DFT results

In$_{3}$P$_{2}$As in No. 156, -1% equibiaxial strain in (0001)
functional: GGA-PBEsol
ΔE vs. the undeformed cell: 2.223 meV atom⁻¹
mean in-plane stress σ$_{∥}$ (positive = tensile): -1.353 GPa

HfSnS4 in P-3m1, +2.4% biaxial strain in the (0001) plane, other dimensions held
functional: PBE+D3(BJ)
computed direct band gap: 1.722 eV